First-principles data

We ran DFT (PBEsol) on monoclinic YScAl₂N₄ (space group P2/m) and found that its calculated largest spacing between adjacent energy levels near the Fermi level is 0.543 eV and its calculated ε(lowest unoccupied) − ε(highest occupied) is 0.543 eV.
When a neutral vacant N site (next to 1 In, 1 Sc and 4 Y) in orthorhombic Y₂ScInN₄ (space group Cmmm) (32-atom cell) is calculated with DFT (PBEsol), the calculated largest spacing between adjacent energy levels near the Fermi level is 0.394 eV and the calculated ε(lowest unoccupied) − ε(highest occupied) is 0.000 eV.
When sphalerite ZnTe is calculated with DD-r²SCANH, the calculated largest spacing between adjacent energy levels near the Fermi level is 2.496 eV and the calculated ε(lowest unoccupied) − ε(highest occupied) is 2.496 eV. Measurements on it find a band gap of 2.28 eV (zincblende, 300 K).
We ran HSE06 hybrid DFT on a S dopant on an O site (5-fold site) in 6H-Ba₃SrTa₂O₉ (1 in 18) and found that its calculated largest spacing between adjacent energy levels near the Fermi level is 4.293 eV and its calculated ε(lowest unoccupied) − ε(highest occupied) is 4.293 eV.
We ran M06-2X on MgInCl3 (space group Pm-3m) and found that its calculated largest spacing between adjacent energy levels near the Fermi level is 6.183 eV and its calculated ε(lowest unoccupied) − ε(highest occupied) is 6.183 eV.
We ran PBE0 on an Ag dopant on a vanadium site in orthorhombic TaVO₅ (space group Pnma) (1 in 4) and found that its calculated largest spacing between adjacent energy levels near the Fermi level is 2.420 eV, its calculated ε(lowest unoccupied) − ε(highest occupied) is 2.420 eV, its total spin moment per cell is 2 μB and its maximum site-projected spin moment is 0.433 μB.
When triclinic Pb₂VO₂F₅ (space group P1̄) is calculated with vdW-DF3-opt2, the calculated largest spacing between adjacent energy levels near the Fermi level is 2.798 eV and the calculated ε(lowest unoccupied) − ε(highest occupied) is 2.798 eV.
We ran TASK on triclinic Ga₇N₂P₂As₃ (space group P1) and found that its calculated largest spacing between adjacent energy levels near the Fermi level is 1.190 eV and its calculated ε(lowest unoccupied) − ε(highest occupied) is 1.190 eV.
We ran M08-SO on Mg2HgZnSe4 (space group I-42m) and found that its calculated largest spacing between adjacent energy levels near the Fermi level is 3.624 eV and its calculated ε(lowest unoccupied) − ε(highest occupied) is 3.624 eV.
We ran HSE06 hybrid DFT on an Ag dopant on a Hg site in monoclinic Mg₂HgSe₃ (space group Cc) (1 in 6) and found that its calculated largest spacing between adjacent energy levels near the Fermi level is 2.012 eV and its calculated ε(lowest unoccupied) − ε(highest occupied) is 0.000 eV.
When an Al dopant on a Zn site in monoclinic Sr₂ZnO₂I₂ (space group C2/m) (1 in 6) is calculated with DD-r²SCANH (remark: doubtful), the calculated largest spacing between adjacent energy levels near the Fermi level is 2.629 eV.
We ran HSE12 on a Fe dopant on a Ru site in trigonal LaRuSbO₆ (space group P312) (1 in 6) and found that its calculated largest spacing between adjacent energy levels near the Fermi level is 1.005 eV, its calculated ε(lowest unoccupied) − ε(highest occupied) is 0.000 eV, its total spin moment per cell is 16 μB and its maximum site-projected spin moment is 4.239 μB.